Calculated properties

| compound | symmetry | case | theory | remark | average Fermi velocity [10⁵ m/s] |
|---|---|---|---|---|---|
| In2PtAg | P4/mmm | - | GGA-PBEsol | doubtful | 9.400 |
| WPt | Pmma | in the unit cell of VPt | GGA-PBEsol | - | 4.272 |